DFT results

orthorhombic Sc<sub>2</sub>Co<sub>3</sub>Si<sub>5</sub> (#72) by DFT-r2SCAN (remark: the magnetic order is undecided) -> net magnetic moment μ 0.0 Bohr magnetons per atom
orthorhombic Cs<sub>2</sub>VSb<sub>2</sub> (#72) by r2SCAN+rVV10 -> net magnetic moment μ 0.0 Bohr magnetons per atom
AuLu3N (Pm-3m, cubic) by DFT-r2SCAN -> net magnetic moment μ 0.2 Bohr magnetons per atom
monoclinic OsSbSe (#14) by DFT-r2SCAN -> net magnetic moment μ 0.0 Bohr magnetons per atom
tetragonal CuAuCdZn (#129) by DFT-r2SCAN -> net magnetic moment μ 0.0 Bohr magnetons per atom
orthorhombic TaZnAl (#63) by DFT-r2SCAN -> net magnetic moment μ 0.0 Bohr magnetons per atom
orthorhombic CsGdCdTe<sub>3</sub> (#63) by DFT-PBE -> net magnetic moment μ 0.0 Bohr magnetons per atom
orthorhombic BaAuI (#62) by r2SCAN+rVV10 -> net magnetic moment μ 0.0 Bohr magnetons per atom
Cs2Ge2O3 (R-3m) by r2SCAN+rVV10 -> net magnetic moment μ 0.0 Bohr magnetons per atom
hexagonal KTaSe<sub>3</sub> (#186) by DFT-PBE -> net magnetic moment μ 0.0 Bohr magnetons per atom
HgCd3O4 (C2) by DFT-r2SCAN -> net magnetic moment μ 0.0 Bohr magnetons per atom
hexagonal K<sub>2</sub>PtTe (#194) by DFT-r2SCAN -> net magnetic moment μ 0.0 Bohr magnetons per atom
orthorhombic KAsO<sub>3</sub> (#60) by DFT-r2SCAN -> net magnetic moment μ 0.0 Bohr magnetons per atom
K2Tl3I7 (P2/m) by r2SCAN+rVV10 -> net magnetic moment μ 0.0 Bohr magnetons per atom
monoclinic V<sub>2</sub>ReBr<sub>8</sub> (#3) by r2SCAN+U -> net magnetic moment μ 0.0 Bohr magnetons per atom
orthorhombic CuGaGe<sub>2</sub>As<sub>4</sub> (#31) by DFT-r2SCAN -> net magnetic moment μ 0.0 Bohr magnetons per atom
orthorhombic NpMoB<sub>4</sub> (#65) by DFT-r2SCAN -> net magnetic moment μ 0.0 Bohr magnetons per atom
orthorhombic ScRhSi (#62) by DFT-r2SCAN -> net magnetic moment μ 0.0 Bohr magnetons per atom
tetragonal Rb<sub>2</sub>MnBr<sub>5</sub> (#123) by DFT-r2SCAN -> net magnetic moment μ 0.0 Bohr magnetons per atom
tetragonal MgAl<sub>2</sub>Te<sub>4</sub> (#82) by HSEsol -> net magnetic moment μ 0.0 Bohr magnetons per atom
orthorhombic Lu<sub>2</sub>Se<sub>3</sub> (#62) by r2SCAN+rVV10 -> net magnetic moment μ 0.0 Bohr magnetons per atom
Li4TiS4 (C2) by r2SCAN+rVV10 -> net magnetic moment μ 0.0 Bohr magnetons per atom
monoclinic CaMgF<sub>4</sub> (#15) by DFT-r2SCAN -> net magnetic moment μ 0.0 Bohr magnetons per atom
monoclinic Lu<sub>2</sub>Mo<sub>3</sub>Si<sub>4</sub> (#14) by DFT-PBE -> net magnetic moment μ 0.0 Bohr magnetons per atom
cubic Ti<sub>3</sub>PbH (#221) by DFT-PBEsol (remark: the magnetic order is undecided) -> net magnetic moment μ 0.2 Bohr magnetons per atom
trigonal Li<sub>2</sub>Cr<sub>2</sub>O<sub>7</sub> (#162) by DFT-r2SCAN -> net magnetic moment μ 0.0 Bohr magnetons per atom
trigonal Li<sub>2</sub>SnF<sub>6</sub> (#162) by r2SCAN+rVV10 -> net magnetic moment μ 0.0 Bohr magnetons per atom
tetragonal Li<sub>2</sub>Ti<sub>2</sub>O<sub>5</sub> (#129) by DFT-HSE06 -> net magnetic moment μ 0.0 Bohr magnetons per atom
LuIr3Te6 (R-3) by r2SCAN+D4 -> net magnetic moment μ 0.0 Bohr magnetons per atom
monoclinic PbLu<sub>2</sub>F<sub>8</sub> (#12) by DFT-r2SCAN -> net magnetic moment μ 0.0 Bohr magnetons per atom
rhombohedral Ba<sub>2</sub>FeRuO<sub>6</sub> (#166) by DFT-r2SCAN -> net magnetic moment μ 0.0 Bohr magnetons per atom
cubic LiCa<sub>4</sub>B<sub>3</sub>N<sub>6</sub> (#229) by DFT-PBE -> net magnetic moment μ 0.0 Bohr magnetons per atom